DFT-LDA gives Pb5HgSe3Te3 (P3m1) a calculated minimum direct energy gap of 0.670 eV.